When Cl substituting for Se (site 2 of 9) in a sheet of HfSn4SSe9 (1 in 18) is calculated with DFT-HSE06 (remark: doubtful: it includes the strain energy of another functional's geometry), the substitution energy E<sub>sub</sub> is -0.84 eV.

We ran DFT-PBEsol on a S dopant on an As site in orthorhombic B<sub>4</sub>PAsSb<sub>2</sub> in Pmm2 (1 out of 8) (remark: doubtful) and found that its substitution energy E<sub>sub</sub> is 0.83 eV.

When an As dopant on a Te site in orthorhombic Cs<sub>2</sub>Mn<sub>3</sub>Te<sub>4</sub> in Ibam (1 out of 16) is calculated with DFT-PBEsol (remark: not the ground state; doubtful: it relaxed to a cell whose proportions differ from the given one's by over 8%), the substitution energy E<sub>sub</sub> is 0.79 eV.

We ran DFT-PBEsol on a S dopant on a Se site (site 3 of 3) in orthorhombic Cu<sub>3</sub>PSe<sub>4</sub> in Pmn2<sub>1</sub> (1 out of 16) and found that its substitution energy E<sub>sub</sub> is -0.30 eV.

When a Sn dopant on a Sb site (next to 3 K and 8 Rb) in hexagonal ordered Rb<sub>2</sub>K<sub>0.5</sub>Na<sub>0.5</sub>Sb in P-6m2 (1 out of 8) is calculated with MS0 (remark: doubtful: it includes the strain energy of another functional's geometry), the substitution energy E<sub>sub</sub> is 1.75 eV.

We ran vdW-DF3-opt1 on a P dopant on a S site (3-fold site) in rhombohedral MgTi<sub>4</sub>S<sub>8</sub> in R-3m (1 out of 32) (remark: doubtful: it includes the strain energy of another functional's geometry) and found that its substitution energy E<sub>sub</sub> is 1.98 eV.

When Ga substituting for Si (site 6 of 7) in Si7C3Ge4 in P1 (1 in 14) is calculated with DFT-r2SCAN, the substitution energy E<sub>sub</sub> is -0.27 eV.

When an Au dopant on a Co site in hexagonal LaCo in P6<sub>3</sub>/mmc (1 out of 16) is calculated with SevenNet-l3i5 (machine-learned potential), the substitution energy E<sub>sub</sub> is -1.13 eV.

When a Li dopant on a Ga site in rhombohedral Ca<sub>3</sub>Ir<sub>2</sub>Ga in R-3c (1 out of 4) is calculated with DFT-r2SCAN, the substitution energy E<sub>sub</sub> is 1.85 eV.

When a Mn dopant on a Sn site in 1T-SnS<sub>2</sub> (1 out of 9) is calculated with DFT-r2SCAN (remark: doubtful: it includes the strain energy of another functional's geometry), the substitution energy E<sub>sub</sub> is -0.53 eV.

We ran DFT-r2SCAN on a Mg dopant on a Zn site in cubic YScAgZn in F-43m (1 out of 8) and found that its substitution energy E<sub>sub</sub> is 0.70 eV.

When a Mo dopant on a Nb site (site 1 of 2) in triclinic Ti<sub>5</sub>Nb<sub>3</sub>N<sub>8</sub> in P-1 (1 out of 6) is calculated with MACE-MPA-0 (machine-learned potential), the substitution energy E<sub>sub</sub> is 1.52 eV.